Calculated properties

non-crystalline InGaZnO4, In atom (with a share of the trapped electrons; neighbours O at 2.11, 2.15, 2.18, 2.35 and 2.38 Å; nearest metal Zn at 2.71 Å; 1.97 Å from the defect) at an O vacancy (charge 0; the missing O was bonded to 3 In and 1 Zn; nearest metals Zn at 1.6 Å, In at 2.0 Å, In at 2.3 Å, In at 2.5 Å and Zn at 3.0 Å) by r2SCAN (remark: not checked against measurements; a learned potential made the glass; with the core hole its sign may differ) → initial-state ΔBE(In 1s) vs. the In mean in the defect-free film -0.02 eV, change in the atom's initial-state In 1s binding energy on introducing the defect 0.27 eV